[r2SCAN] Co1 Fe3 Sc2 in Cmcm: formation energy per atom = -0.23 eV per atom
[the study of a defect (r²SCAN+rVV10, against HSE06's band edges, with one trapped carrier's self-interaction removed)] Hf5 I36 Mg6 Pt1 in P321, Li substituting for Mg: defect formation energy E_f (E_F at midgap, most favorable chemical potentials) = 0.36 eV
[r2SCAN] Ir1 O4 Sr1 in Pbcn: net magnetization = 0.00 μ_B/atom
[PBEsol] Ni4Zn3Ga in I4/mmm: theoretical density = 8.99 g/cm3, DOS at E_F = 0.34 per eV per atom
[r2SCAN] Ge12 Pd3 Zr25 in C2, ISPIN = 1: atomic volume = 19.9 Å³/atom
[r²SCAN+U+rVV10] Br48 Cu7 Mo1 Na1 Tl23 in P-1: theoretical density = 6.37 g/cm3, formation energy with respect to competing phases = 24 meV/atom
[r2SCAN] Er3PdCu in R3, (3-1-21) surface: specific surface energy = 1.16 J/m2
[r2SCAN] C4 In3 Ta6 in R3m: theoretical density = 12.33 g/cm3, formation energy with respect to competing phases = 21 meV/atom, cohesion energy = 7.09 eV per atom, DOS at E_F = 0.25 per eV per atom
[r2SCAN] (0001)-oriented Mg1 O24 P6 Ti4 surface in R-3: specific surface energy = 0.96 J/m2
[r2SCAN] Ag2 Au1 F1 in R3m: atomic volume = 15.5 Å³/atom
[r²SCAN+rVV10] Ac1 Cl1 S1 in R-3m: atomic volume = 29.2 Å³/atom
[r2SCAN] (210)-oriented Ir1 Rh1 Sb1 surface in Pnma: specific surface energy = 1.29 J/m2